Formula & Space group & Case & Method & Remark & Result \\
\hline
LaSc$_2$In$_2$N$_5$ & R3m & same cell size and shape as YSc$_2$In$_2$N$_5$ & revPBE & - & orientationally averaged effective hole mass (harmonic average) 0.605 mₑ \\
ordered PbS$_{0.25}$Se$_{0.25}$Te$_{0.5}$ & Pmm2 & +0.8% (001) biaxial strain & optB86b-vdW & - & orientationally averaged effective hole mass (harmonic average) 0.132 mₑ \\
TiGe$_3$O$_8$ & C2/m & +2% (010) biaxial strain & r2SCAN meta-GGA & - & orientationally averaged effective hole mass (harmonic average) 1.554 mₑ; energy relative to the unstrained structure 8.397 meV/atom; mean in-plane normal stress in the tension-positive convention 7.213 GPa \\
AgHgAsS$_3$ & Cc & -0.5% (001) biaxial strain & DFT (PBE) & - & orientationally averaged effective hole mass (harmonic average) 1.123 mₑ; energy relative to the unstrained structure 0.343 meV/atom; mean in-plane normal stress in the tension-positive convention -0.354 GPa \\
K$_5$AgS$_3$ & P-62m & - & DFT (PBE) & doubtful & orientationally averaged effective hole mass (harmonic average) 4.516 mₑ \\
ordered In$_{0.5}$Ga$_{0.5}$AlO$_3$ & R3 & - & DFT-LDA & doubtful & orientationally averaged effective hole mass (harmonic average) 1.993 mₑ \\
anticotunnite Li$_2$S & - & - & vdW-DF-C09 & - & orientationally averaged effective hole mass (harmonic average) 0.723 mₑ \\
ilmenite-type MgGeO$_3$ & - & - & DFT (PBE) & - & orientationally averaged effective hole mass (harmonic average) 2.034 mₑ \\
ordered In$_{0.75}$Al$_{0.25}$N & C2/m & - & DFT-LDA & - & orientationally averaged effective hole mass (harmonic average) 0.854 mₑ \\
cotunnite-type SrH$_2$ & - & -2.4% (001) biaxial strain & TPSS & - & orientationally averaged effective hole mass (harmonic average) 3.006 mₑ \\
Ti$_2$N$_2$S & Cmc2$_1$ & - & DFT (PBEsol) & doubtful & orientationally averaged effective hole mass (harmonic average) 1.544 mₑ \\
Si2GeO6 & C2 & +2.4% biaxial strain in the (001) plane & r2SCAN meta-GGA & doubtful & orientationally averaged effective hole mass (harmonic average) 3.187 mₑ \\
rhombohedral BiFeO$_3$ & R3c & - & mBJ & doubtful & orientationally averaged effective hole mass (harmonic average) 1.634 mₑ \\
CdSnO3 & Cm & - & r2SCAN meta-GGA & doubtful & orientationally averaged effective hole mass (harmonic average) 1.901 mₑ \\
β-tridymite SiO$_2$ & - & shear strain of +1.5% between the [1-100] and [11-20] directions & DFT (PBEsol) & doubtful & orientationally averaged effective hole mass (harmonic average) 1.461 mₑ \\
ordered PbHf$_{0.5}$Ti$_{0.5}$O$_3$ & I4mm & -2% (100) biaxial strain & r2SCAN meta-GGA & - & orientationally averaged effective hole mass (harmonic average) 0.506 mₑ; energy relative to the unstrained structure 9.261 meV/atom; mean in-plane normal stress in the tension-positive convention -5.518 GPa \\
aragonite CaCO$_3$ & Pnma & - & DFT (PBEsol) & doubtful & orientationally averaged effective hole mass (harmonic average) 1.574 mₑ \\
TiSi$_3$O$_8$ & C2 & - & DFT (PBE) & doubtful & orientationally averaged effective hole mass (harmonic average) 4.149 mₑ \\
KLuS$_2$ & R-3m & - & DFT-LDA & - & orientationally averaged effective hole mass (harmonic average) 0.449 mₑ \\
calomel (HgCl) & - & - & LDA (VWN) & - & orientationally averaged effective hole mass (harmonic average) 1.248 mₑ \\
ordered Ge$_{0.125}$Si$_{0.875}$ & R3m & -0.75% (0001) biaxial strain & DFT (PBEsol) & - & orientationally averaged effective hole mass (harmonic average) 0.203 mₑ; energy relative to the unstrained structure 1.594 meV/atom; mean in-plane normal stress in the tension-positive convention -1.645 GPa \\
ordered W$_{0.5}$Mo$_{0.5}$Te$_2$ & P-6m2 & - & LDA+SOC & - & orientationally averaged effective hole mass (harmonic average) 0.400 mₑ \\
ordered Hf$_{0.25}$Ti$_{0.75}$O$_2$ & Immm & (001) in-plane biaxial strain of +2.25%, no out-of-plane cell relaxation & AM05 & - & orientationally averaged effective hole mass (harmonic average) 2.341 mₑ; energy relative to the unstrained structure 20.62 meV/atom; mean in-plane normal stress in the tension-positive convention 12.90 GPa \\
HfZrSiO$_6$ & P3m1 & - & DFT (PBEsol) & doubtful & orientationally averaged effective hole mass (harmonic average) 1.318 mₑ \\
Ga5AlPAs5 & P3m1 & +1.5% uniaxial strain along [1-100] & DFT (PBE) & - & orientationally averaged effective hole mass (harmonic average) 0.086 mₑ; energy relative to the unstrained structure 1.664 meV/atom; stress along the uniaxial loading direction (positive for tension) 1.627 GPa \\
Mg$_3$SnGe$_2$Si$_2$N$_8$ & P1 & - & r2SCAN meta-GGA & doubtful & orientationally averaged effective hole mass (harmonic average) 1.202 mₑ \\
ZrTiO4 & Cm & +2% biaxial strain in the (001) plane & DFT-LDA & - & orientationally averaged effective hole mass (harmonic average) 1.517 mₑ \\
In$_2$Te$_5$ & I4/m & - & PW91 & - & orientationally averaged effective hole mass (harmonic average) 0.353 mₑ \\
ordered ZnSn$_{0.5}$Ge$_{0.5}$O$_3$ & R3 & +2.25% (0001) biaxial strain & r2SCAN meta-GGA & doubtful & orientationally averaged effective hole mass (harmonic average) 2.689 mₑ; energy relative to the unstrained structure 13.40 meV/atom \\
ordered Sn$_{0.25}$Ge$_{0.75}$O$_2$ & Immm & uniaxial strain ε = +1.2% along [010] & PBE+D3 & - & orientationally averaged effective hole mass (harmonic average) 1.364 mₑ \\
Mg$_2$GeO$_4$ & P-3m1 & uniaxial strain ε = -0.8% along [11-20] & DFT (PBE) & - & orientationally averaged effective hole mass (harmonic average) 4.793 mₑ; energy relative to the unstrained structure 0.341 meV/atom; stress along the uniaxial loading direction (positive for tension) -1.018 GPa \\
ordered Ba$_{0.5}$Sr$_{0.5}$ZrO$_3$ & P4/mmm & - & MS2 & doubtful & orientationally averaged effective hole mass (harmonic average) 1.268 mₑ \\